Sc₂ZnIn (space group Fm-3m), cell parameters taken from Sc₂ZnAl
functional: HSE06
calculated E_gap: 0.00 eV

Ba₂CuZnAl₂ (space group P-6m2)
functional: HSE06
calculated E_gap: 0.00 eV

FeCu2Pt (space group P4/mmm)
functional: r2SCAN+rVV10
calculated E_gap: 0.00 eV

SnSb₂Te₄ (space group R-3m), under biaxial strain of -2.4% in the (0001) plane
functional: BEEF-vdW
calculated E_gap: 0.51 eV

VS₂ (vanadium disulfide) (space group R-3m), under biaxial strain of +0.8% in the (0001) plane
functional: LDA
calculated E_gap: 0.00 eV

FePt2Ni2 (space group C2/m)
functional: PBEsol+SOC
calculated E_gap: 0.00 eV

Sr₂ZnAl₆ (space group C2/m)
functional: HISS
calculated E_gap: 0.00 eV

Al₂BPAs₂ (space group P3m1)
functional: PBEsol
calculated E_gap: 0.30 eV

BaSr₂Y₄O₉ (space group R3)
functional: GW (G₀W₀@r2SCAN)
calculated E_gap: 5.10 eV

ordered Cd₀.₂Zn₀.₈Se₀.₄Te₀.₆ (space group R3m), cell parameters taken from CdZn₄S₂Te₃
functional: HSE06
calculated E_gap: 1.65 eV

TiCo₃Zn₂ (space group P4/mmm)
functional: HSEsol
calculated E_gap: 0.00 eV

Ti₂SiPTe₂ (space group P-4m2), cell parameters taken from Hf₂SiPTe₂
functional: LDA
calculated E_gap: 0.00 eV